DFT results

[RPA, on RPBE's structures] Ge₂Ru(201̄) slab (C2/m, monoclinic), sites: 1: adsorption energy of CO in the RPA = -0.24 eV, adsorption energy of COOH in the RPA = -0.37 eV, adsorption energy of CO less that of COOH in the RPA = 0.13 eV
[RPA, on RPBE's structures] Mg₂Rh₃Si(011̄2) slab (R3̄m, rhombohedral), sites: 2: adsorption energy of CO in the RPA = -1.71 eV